Simulation summary

Within r2SCAN, MgCdSe2 (R3m) ((10-10) biaxial strain, ε = -0.5%) is found to have a strain energy per atom of 0.307 meV atom⁻¹ and a mean in-plane normal stress in the tension-positive convention of -0.358 GPa.
Within PET-OMAD-S (machine-learned potential), ScCdInO4 (R3m) ((11-20) biaxial strain, ε = -3%) is found to have a strain energy per atom of 12.22 meV atom⁻¹ and a mean in-plane normal stress in the tension-positive convention of -4.652 GPa.
Within SevenNet-0 (machine-learned potential), LuBiAl2O6 (R3) ((0001) in-plane biaxial strain of +2.4%, no out-of-plane cell relaxation) is found to have a strain energy per atom of 16.25 meV atom⁻¹ and a mean in-plane normal stress in the tension-positive convention of 9.687 GPa.
InGaAs2 (Aem2) (-1.5% strain along [001], no Poisson relaxation) was studied in revPBE, where its strain energy per atom equals 1.441 meV atom⁻¹ and its axial stress under uniaxial loading (tensile positive) equals -1.125 GPa.
Si5GeN8 (Pm) (-3% [100] uniaxial strain) was studied in PET-MAD-S 1.6 (machine-learned potential), where its strain energy per atom equals 8.434 meV atom⁻¹ and its axial stress under uniaxial loading (tensile positive) equals -8.210 GPa.
Within PBE, Hg2SSe (P3m1) ((0001) biaxial strain, ε = -3%) is found to have a strain energy per atom of 13.14 meV atom⁻¹ and a mean in-plane normal stress in the tension-positive convention of -2.414 GPa.
Within PET-OMAD-S (machine-learned potential), LaTiSi2 (Pmn21) ((001) biaxial strain, ε = -0.5%) is found to have a strain energy per atom of 0.621 meV atom⁻¹ and a mean in-plane normal stress in the tension-positive convention of -1.056 GPa.
tetragonal perovskite BaTiO3 ((001) biaxial strain, ε = +2%) was studied in PBE, where its strain energy per atom equals 7.664 meV atom⁻¹ and its mean in-plane normal stress in the tension-positive convention equals 4.602 GPa.
SnGeSSe3 (Pm) ((001) in-plane biaxial strain of +2.4%, no out-of-plane cell relaxation) was studied in PBE+D3(BJ), where its strain energy per atom equals 11.01 meV atom⁻¹ and its mean in-plane normal stress in the tension-positive convention equals 3.164 GPa.
Within PBE, HfZrGeSiO8 (I-4) (+0.75% [100] uniaxial strain) is found to have a strain energy per atom of 0.465 meV atom⁻¹ and an axial stress under uniaxial loading (tensile positive) of 2.137 GPa.
Mg5Zn3O8 (R3m) ((0001) biaxial strain, ε = +1%) was studied in rigid-ion Morse (force field), where its strain energy per atom equals 2.167 meV atom⁻¹ and its mean in-plane normal stress in the tension-positive convention equals 3.628 GPa.
In5Al3N8 (P3m1) ((0001) biaxial strain, ε = +0.8%) was studied in PET-OMat-S (machine-learned potential), where its strain energy per atom equals 1.584 meV atom⁻¹ and its mean in-plane normal stress in the tension-positive convention equals 2.197 GPa.
ScGaAl2N4 (P-42m) (+0.75% shear strain between [001] and [100]) was studied in SevenNet-l3i5+D3(BJ) (machine-learned potential), where its strain energy per atom equals 0.209 meV atom⁻¹ and its shearing stress (τ) equals 0.768 GPa.
Zn2SnGeO6 (R3) ((0001) in-plane biaxial strain of -4.5%, no out-of-plane cell relaxation) was studied in PBE, where its strain energy per atom equals 72.94 meV atom⁻¹ and its mean in-plane normal stress in the tension-positive convention equals -26.07 GPa.
Ti4Nb4C5 (Cm) ((001) biaxial strain, ε = +3.6%) was studied in PET-OMat-S (machine-learned potential), where its strain energy per atom equals 37.33 meV atom⁻¹ and its mean in-plane normal stress in the tension-positive convention equals 11.94 GPa.
Within GFN1-xTB (tight binding), Ge7Si5 (P3m1) ((10-10) biaxial strain, ε = +1.5%) is found to have a strain energy per atom of 4.528 meV atom⁻¹ and a mean in-plane normal stress in the tension-positive convention of 2.022 GPa.